Computed values

- dissociative electron attachment to gas-phase TiCl$_3$(OCH$_2$CF$_3$) forming OCH$_2$CF$_3$⁻ and TiCl$_3$: PBE0-D3(BJ)//ωB97X-D3(BJ) (remark: not checked against measurements) thermodynamic energy threshold E$_{thr}$ at 0 K 1.51 eV